Calculated properties

## monoclinic Ga₂O₃, substitutional Mg on the Ga site neighboring a Ga interstitial, charge +1, spin 1/2, on the Ga site with 6 O at a mean 2.00 Å, about C1 symmetry, nucleus: Ga with 4 O at 1.82 to 2.21 Å and 1 Ga at 2.48 Å, part of the defect and with the most spin
PBEsol on HSE06 geometries results
remark: this charge is never the stable one
quadrupole coupling eQVzz/h of ⁶⁹Ga: -24.6 MHz
net spin on the atom (in its Voronoi cell): 0.226 electrons

## wurtzite GaN (P6₃mc), substitutional Ca on the Ga site neighboring substitutional Fe on the Ga site, charge -1, spin 5/2, about Cs symmetry, nucleus: Ga with 4 N at 1.89 to 1.97 Å, 3.29 Å from the atom with the most spin, mean of 2 alike
DFT-HSE06 results
quadrupole coupling eQVzz/h of ⁶⁹Ga: -11.4 MHz
field-gradient asymmetry η: 0.46
net spin on the atom (in its Voronoi cell): 0.008 electrons
net s spin on the atom (in its PAW sphere): 0.002 electrons
net p spin on the atom (in its PAW sphere): 0.003 electrons
net d spin on the atom (in its PAW sphere): 0.003 electrons